DFT results

Ruddlesden–Popper Nb2SrLi2O7 (space group Cmcm) / HSE06 / theoretical minimum vertical gap between the valence and conduction bands: 3.23 eV / density: 4.73 g/cm^3 / energy above the convex hull of competing phases: 6 meV atom⁻¹
Bi3Ba4NaO12 (space group Im-3m) / HSE06 / theoretical minimum vertical gap between the valence and conduction bands: 2.13 eV
PaNSe (space group P4/nmm) / HSE06 / theoretical minimum vertical gap between the valence and conduction bands: 0.32 eV
Pb5Sb2Te5 (space group P3m1) / HSE06 / theoretical minimum vertical gap between the valence and conduction bands: 0.83 eV
Mg5SiSb2 (space group R-3m) / HSE06 / theoretical minimum vertical gap between the valence and conduction bands: 1.87 eV
ReLi5N4 (space group Pmmn) / HSE06 / theoretical minimum vertical gap between the valence and conduction bands: 4.08 eV
Li2SnO3 (lithium stannate) (space group C2/c) / HSE06 / theoretical minimum vertical gap between the valence and conduction bands: 4.68 eV / density: 5.15 g/cm^3 / energy above the convex hull of competing phases: -42 meV atom⁻¹; vs experimental value: Li2SnO3 (β, C2/c): density 4.98 g/cm³ (single crystal, X-ray density, X-ray diffraction)
Ti2ZnMgO6 (space group R3) / HSE06 / theoretical minimum vertical gap between the valence and conduction bands: 4.93 eV
HgTiO3 (space group R3c) / r2SCAN / theoretical minimum vertical gap between the valence and conduction bands: 1.85 eV
β-niobium oxyphosphate (space group P2_1/c) / r2SCAN / theoretical minimum vertical gap between the valence and conduction bands: 3.09 eV
SnGe2Te3 (space group P3m1) / HSE06 / theoretical minimum vertical gap between the valence and conduction bands: 0.85 eV
Bi2LaTe2I5 (space group Pm) / r2SCAN / theoretical minimum vertical gap between the valence and conduction bands: 1.68 eV